DFT results

cubic LaIn3(110) slab (space group Pm-3m, cubic), half a plane of In termination above LaIn by DFT-r2SCAN => WF 3.73 eV